cubic RbMnCl₃, neutral chlorine vacancy, 40-atom host supercell
functional: PBEsol
remark: doubtful
highest spin moment of any atom: 4.229 Bohr magnetons

SrPtCuAl5 in Imm2, (010) surface, 7.3 Å film
functional: r2SCAN+D3(BJ)-ATM+SOC
remark: doubtful
N(E) within ~0.2 eV of EF: 0.546 states/eV per atom